* ZnSe (zinc(II) selenide), antisite selenium on the zinc sublattice, overall spin moment 1 μB when the defect charge is +1, 0 μB when it is 0: r²SCAN (remark: such values missed their lab check) FWHM at 0 K of the luminescence from electron capture by a centre of charge +1 0.23 eV
* reaction AlH(CH3)2* → AlH(CH3)* + CH3* on Al-terminated γ-TiAl(110) precovered with 8.8 Cl per nm², surface cell area 1.37 nm²: harmonic transition-state theory on rev-vdW-DF2 (remark: this method missed its lab check on clean surfaces' barriers; the surface itself rearranges; the layer rearranges into a lower form than its reference; it may split as it lands; the layer has a lower arrangement that the search missed; counts from the reactant's rearranged layer; the top may be too high, as its layer is in a higher form than the reactant's; the search may have missed a lower arrangement of the layer; may include a further rebuilding of the surface; the layer is metastable) log10 of the forward rate coefficient in s⁻¹ at 200 °C 5.4, log10 of the forward rate coefficient in s⁻¹ at 300 °C 6.4, log10 of the forward rate coefficient in s⁻¹ at 400 °C 7.1
* loss of one N atom from adsorbed N2O to the Ru(0001) surface, leaving NO* and N*, at a chlorine precoverage of 5.9 atoms per nm², surface cell area 1.02 nm²: harmonic transition-state theory on RPBE//rev-vdW-DF2 log10 of the forward rate coefficient in s⁻¹ at 200 °C 8.0, log10 of the forward rate coefficient in s⁻¹ at 300 °C 8.7, log10 of the forward rate coefficient in s⁻¹ at 400 °C 9.2, log10 of the reverse rate constant in s⁻¹ at 300 °C, per site at unit coverages -5.2, log₁₀ of the reaction probability per gas-surface collision at 300 °C, without blocking by the layer -5.6
* 4H-carborundum, carbon interstitial paired with an oxygen interstitial, overall spin moment 1 μB when the defect charge is +1, 0 μB when it is 0: r²SCAN (remark: such energies were too low in their lab check) vertical PL energy, conduction band electron captured by the defect at q = +1 0.38 eV, optical ionization energy (vertical) for electron detrapping from charge 0 1.82 eV, vertical transition energy for radiative hole capture, initial charge state 0 0.79 eV, optical ionization energy (vertical) for hole detrapping from charge +1 2.23 eV
* a single Pt adatom at an A step (with a square microfacet) of Cu(111): r2SCAN+rVV10 (remark: the adatom is metastable, as it's lower once it enters or rearranges the surface) shortest distance to an Cu atom at the bottom of the step 2.47 Å, Bader charge at the foot of the step -0.56 e, unsigned Hirshfeld atomic spin moment at the foot of the step 0.00 Bohr magnetons
* hydroxylated (-111) face of monoclinic-phase HfO2 with singly coordinated OH at 2.3 nm⁻² and bridging OH at 2.3 nm⁻², band of the rock of CH3 bonded to C (mixed with the twist of CH2 bonded to Al and C; the higher in wavenumber of 2 such; one mode per cell) at the reacting site after the step O-H* + AlEt3 → O-AlEt2* + C2H6, cell area 1.3 nm²: PBEsol (remark: not checked against measurements; the product may have lower forms; rough, from few k-points) infrared band strength per cell, summed over the two in-plane axes 8.3 km/mol
* InP (indium(III) phosphide), oxygen replacing phosphorus paired with antisite phosphorus on the indium sublattice, charge +3, C3v symmetry, local vibrational mode: the 4th highest of 5 found about its light atoms, mostly of atoms other than the defect's O and P, in a phonon gap: r²SCAN fraction of the mode's kinetic energy on one P atom 2.28 Å from the defect P (largest among 3 such atoms) 0.32, fraction of the mode's kinetic energy on one P atom 2.28 Å from the defect P (2nd largest among 3 such atoms) 0.27, weight in the mode's kinetic energy distribution (KED) of a single P at 2.28 Å from the defect P, 3rd highest of 3 such atoms 0.26
* clean (10-10)-oriented GaN surface, surface Ga atom (bonded to 3 N, and to F of the adsorbate; 0.2 Å below the adsorbate-free surface's top heavy atom) beside reacted hexafluoroacetylacetone (enol) (split into C5HF6O2 (on Ga and N) and H (on N)), 1.01 nm⁻² coverage: HSE06 ΔSCF on r2SCAN+rVV10 geometries (remark: its lab check passed, but had no case like this; its calibration, in a metal, may not carry over; other products may be lower) Ga 2p3/2 BE (vs. E_vac of the adsorbate-free surface, one-point calibration to experiment) 1122.98 eV
* zinc-blende AlP (F-43m), Cd on Al's site, in the growth that favours it most, with chemical potentials relative to the elements of -0.07 eV for Cd and -1.23 eV for Al: r2SCAN with HSE06 band edges + a polaron self-interaction correction (remark: not checked against measurements) formation energy in the 0 charge state with the Fermi level at the valence band maximum 1.23 eV
* Al(N(CH3)2)Cl2 adspecies on the Al-terminated (100) surface of NiAl: r2SCAN+rVV10//rev-vdW-DF2 (remark: the same calculation in rev-vdW-DF2 missed its lab check on binding energies) harmonic Gibbs free energy of adsorption at 10 Pa and 200 °C -1.86 eV, harmonic Gibbs free energy of adsorption at 10 Pa and 300 °C -1.57 eV, harmonic Gibbs free energy of adsorption at 10 Pa and 400 °C -1.29 eV
* cubic BN (F-43m) doped with C on 3.12% of the B sites (2.7×10²¹ cm⁻³), ordered doping, neutral 3m-symmetry centers, lattice parameters constrained to undoped r2SCAN values, excluding spin-orbit coupling: r²SCAN (remark: not checked against measurements) carbon character of the conduction band edge 6.2 %, E_c(minority spin) − E_c(majority spin) -0.234 eV
* α-cristobalite SiO2(101) with 2.4 OSiMe3 and 2.4 OH per nm², band of the antisymmetric Si-C stretch of CH3 bonded to Si (mixed with the rock of CH3 bonded to Si; motion of the slab's own bonds; one mode per cell) at the reacting site before the step O-H* + HfCl4 → O-HfCl3* + HCl, 1.6 nm² cell: r2SCAN+rVV10 (remark: one of several forms of this termination) average length of the bonds undergoing the stretching vibration 1.859 Å, longitudinal Cartesian force constant between the bonded atoms 15.2 eV/Å²